First-principles data

Formula  Space group  Method  Result
Ni7AlAs2Te2  I4/mmm  DFT-r2SCAN  unscreened Drude plasma frequency ħω_p 4.78 eV; minimum unscreened plasma energy over polarizations 1.63 eV; lowest volume plasmon energy E_p 19.07 eV; −ε_1/ε_2 at 633 nm 0.61; fraction of incident sunlight absorbed by an opaque specimen 32 %; luminous transmittance of a 10 nm thick film 26 %
Pt2Rh4Y2B  I4/mmm  DFT-r2SCAN  mean net atomic charge of Y from Bader analysis 1.74 e; mean net atomic charge of Rh from Bader analysis -0.48 e; mean net atomic charge of Pt from Bader analysis -0.88 e; mean net atomic charge of B from Bader analysis 0.20 e
Nb2YBa3O9  P-3m1  DFT-HSE06  max abs(m) in Nb atomic spheres 0.18 Bohr magnetons
Sn7Au2Ca6  C2/m  DFT-r2SCAN  unscreened plasma frequency 3.56 eV; Fermi-surface rms average of v_F 7.13 ×10⁵ m/s; ρ_0 × λ 29.9 ×10⁻¹⁶ Ω m²; minimum plasma energy ħω_p 1.05 eV; Drude plasma energy (maximum over directions) 4.46 eV; electrical resistivity times electron mean free path (ρ·λ) for transport along the best axis 17.6 ×10⁻¹⁶ Ω m²
HgFr2F6  Fm-3m  DFT-r2SCAN  CBM effective mass 9.40 m0
BiSnCa  Cmcm  r2SCAN+rVV10  hyperbolic spectral bandwidth Δ(ħω) 0.00 eV; average imaginary part of the interband relative permittivity (800–2500 nm) 35
C14H18  P21/c  r2SCAN+rVV10  46 component of the elastic stiffness tensor in Voigt notation 5.3 GPa
KBS2O8  P4/ncc  DFT-r2SCAN  S–O nearest-neighbor distance 1.43 Å; B–O nearest-neighbor distance 1.47 Å; K–O nearest-neighbor distance 2.79 Å